Simulation summary

Q: What does hybrid DFT (HSE06) give for a neutral Ni-on-Co antisite in ZrCoNiZn (F-43m) (32-atom cell) (remark: doubtful: the cells may be in different spin or electronic states, so their differences needn't come from the stated change)?
A: The average DOS within approximately ±0.4 eV of the Fermi level is 0.320 states/eV per atom and the total magnetic moment per cell is 9.058 μ_B.

Task: estimate the hybrid DFT (HSE06) result for monoclinic Ga2BiSbS4 (P2/m, monoclinic) (remark: doubtful: it includes the strain energy of another functional's geometry).
Answer: enthalpy of mixing ΔH_mix from the R-3m end members GaBiS2 and GaSbS2 3.965 meV atom⁻¹

Task: estimate the HSE03 result for the (101) facet of rutile VO2 (4.8 Å slab).
Answer: largest atomic spin magnetic moment 0.875 μ_B

Q: What does DFT (r2SCAN) give for Fe substituting for V (site 1 of 2) in V5MoSi2 (P-4m2) (1 in 20)?
A: The substitution energy E_sub is 0.42 eV.

Task: estimate the DFT (PBEsol) result for the (100) facet of tetragonal CsAlTe2 (I4/mcm, tetragonal) (13.4 Å slab).
Answer: electron affinity χ 3.09 eV

Task: estimate the DFT (PBEsol) result for the point defect Sn_Al in cubic Nb6PtAl (Pm-3, cubic) (1/4 substitution).
Answer: substitution energy E_sub 0.22 eV

Task: estimate the OFR2 result for Ru substituting for Zn in zinc-blende ZnSe (F-43m) (1 in 16) (remark: doubtful: it includes the strain energy of another functional's geometry).
Answer: substitution energy E_sub 3.56 eV

Task: estimate the r²SCAN+D3(BJ) result for Ti5VN3 (Cmmm).
Answer: average DOS within approximately ±0.4 eV of the Fermi level 0.503 states/eV per atom

Q: What does r²SCAN+D3(BJ) give for the point defect P_S (site 3 of 5) in a sheet of Mo3S5Te (1/15 substitution) (remark: doubtful)?
A: The electron affinity χ is 5.13 eV.

Q: What does rev-vdW-DF2 give for Sb substituting for W (site 2 of 4) in W2STe3 (Pm) (25% Sb)?
A: The average DOS within approximately ±0.4 eV of the Fermi level is 0.455 states/eV per atom.

Q: What does PET-OMat-S (machine-learned potential) give for orthorhombic Ta6MnFeIr8 (Immm, orthorhombic)?
A: The Voigt–Reuss–Hill shear modulus is 100.4 GPa, the isotropic Young's modulus in the Voigt–Reuss–Hill (VRH) scheme is 264.0 GPa, the maximum zone-centre phonon frequency ω_max of the modelled cell is 234.5 cm⁻¹, the enthalpy of mixing ΔH_mix from the Cmmm end members Ta3MnIr4 and Ta3FeIr4 is 0.158 meV atom⁻¹, the Poisson's ratio (Voigt–Reuss–Hill average) is 0.315 and the longitudinal sound velocity vl (polycrystalline) is 4.492 km s⁻¹.

Q: What does hybrid DFT (HSE06) give for the (010) facet of monoclinic MgBe2Se3 (Cc, monoclinic) (5.8 Å slab)?
A: The calculated Eg (direct) is 3.407 eV.

Task: estimate the DFT-LDA result for the (001) surface of Tl2CdGeS4 (I-42m) (16.2 Å film) (remark: doubtful).
Answer: E_vac − EF 5.46 eV

Q: What does DFT (r2SCAN) give for rhombohedral Ca4Mg3 (R-3, rhombohedral)?
A: The mean atomic volume is 32.9 Å^3/atom.

Task: estimate the DFT (PBEsol) result for MgPdGa (Pnma).
Answer: E_form -0.60 eV atom⁻¹

Q: What does MACE-MPA-0 (machine-learned potential) give for rhombohedral Ti7Co6 (R-3m, rhombohedral)?
A: The minimum optical phonon frequency ω_min at the Γ point (imaginary modes negative) is 76.69 cm⁻¹.